Simulation summary

Crystal & Method & Remark & Formation energy ΔEf with respect to gaseous CH₄, NH₃, SiH₄ and H₂ [eV] \\
\hline
SiH2N(CH3)2 adsorbed on Si-terminated HfSi(210) (axes b < c < a) & RPBE//rev-vdW-DF2 & the same calculation in rev-vdW-DF2 missed its lab check & 1.45 \\